Simulation summary

According to PBE-D3(BJ), SiO2 (ATO, 402 K, 4 bar) has an energy relative to the quartz analog of 8.5 kJ/mol per T.